alpha-mercury(II) sulfide, [1-100]–[11-20] shear strain: +1.5%
functional: rev-vdW-DF2
mean electron effective mass: 0.76 m_e
experiment: unstrained HgS (sphalerite, F-43m): electron mass = 0.045 m_e

tetragonal CHN (I4mm)
functional: HSE06+D3
mean electron effective mass: 0.99 m_e

high-temperature La2WO6, (001)-plane biaxial strain: -0.75%
functional: optB88-vdW
mean electron effective mass: 1.45 m_e

SiI3F (Pnma), pressure: 4.5 GPa
functional: r2SCAN+rVV10
remark: doubtful
mean electron effective mass: 0.70 m_e

Se2S (P2_1), pressure: 2 GPa
functional: LDA
mean electron effective mass: 0.31 m_e

MgIn2Se2S2 (C2)
functional: mTASK
mean electron effective mass: 0.27 m_e

C30H18 (C2/c), pressure: 2 GPa
functional: r2SCAN+D3(BJ)
mean electron effective mass: 0.94 m_e

C2H8N6NiS2 (P2_1/c)
functional: optB88-vdW
mean electron effective mass: 2.58 m_e

ScAgCr2O8 (I-4m2), pressure: 4 GPa
functional: HSE06
mean electron effective mass: 1.22 m_e

C28H12F4N4O2S2 (P-1), pressure: 4 GPa
functional: HSE06+D3
remark: doubtful
mean electron effective mass: 1.30 m_e

MgHgZnTe3 (Imm2), [010]–[001] shear strain: +1.8%
functional: vdW-DF-C09
mean electron effective mass: 0.07 m_e

Al2Se3S2 (Cm), -2% uniaxial strain along [010]
functional: optB88-vdW
mean electron effective mass: 0.61 m_e

KP3O8 (C2/m)
functional: TPSS
mean electron effective mass: 0.75 m_e

Cu2GeSn3O6 (Cm)
functional: AM05+U
mean electron effective mass: 0.27 m_e

C10H6Tl2F4N4 (C2/m), at 3 GPa
functional: r2SCAN+D3(BJ)
mean electron effective mass: 1.45 m_e

Bi4S2TeSeCl4 (Cm)
functional: rev-vdW-DF2
mean electron effective mass: 0.55 m_e